Simulation summary

crystal; symmetry; system; method; remark; E_vac − E_F [eV]
(1 0 1)-oriented tetragonal Sc4WRu5 surface; P4/mmm, tetragonal; t_film = 12.3 Å; r2SCAN; -; 3.4
NbMn4P2; P42/mnm; (001) surface, 3.6 Å film; PBEsol; -; 4.6
(0 1 0)-oriented orthorhombic Mg2PtPd3 surface; Cmmm, orthorhombic; t_film = 12.1 Å; HSEsol; -; 4.5
(1 0 0)-oriented orthorhombic TiRh2 surface; Pnma, orthorhombic; t_film = 10.5 Å; LDA; -; 4.2
U2PtC2; I4/mmm; (110) surface, 4.9 Å film; PBEsol; -; 2.6
monoclinic HfTaS2Se2; Cm, monoclinic; freestanding sheet, 1 ML; HSEsol; doubtful; 5.0
Y4ScSe4; I4/m; (110) surface, 6.2 Å film; vdW-DF-cx; -; 3.1
(11-20)-oriented rhombohedral LaPt4CuGa2 surface; R-3m, rhombohedral; t_film = 10.6 Å; r²SCAN+SOC; -; 4.5
(0 0 1)-oriented MnP-type RhSb surface; -; t_film = 6.3 Å; HSEsol; doubtful; 4.7
Y5Au4Al; P4/mmm; (101) surface, 13.9 Å film; PBEsol; -; 3.6
(1 0 0)-oriented tetragonal VNi surface; P4/nmm, tetragonal; t_film = 8.8 Å; MVS; -; 4.2
(1 0 0)-oriented tetragonal SrIrCoSi2 surface; I-4m2, tetragonal; t_film = 8.0 Å; OFR2; -; 3.9
(1 1 0)-oriented orthorhombic PtSbSe surface; Pmn2_1, orthorhombic; t_film = 9.6 Å; PBEsol; -; 4.7
(1 0 0)-oriented tetragonal BaZn2InSn surface; P4/nmm, tetragonal; t_film = 4.6 Å; PBEsol; -; 3.3
(0 1 0)-oriented orthorhombic Pd4Cu5 surface; Immm, orthorhombic; t_film = 8.0 Å; HISS; -; 4.7
(11-20)-oriented hexagonal Nb4B2SnGe surface; P-6m2, hexagonal; t_film = 6.5 Å; HSE06; -; 4.0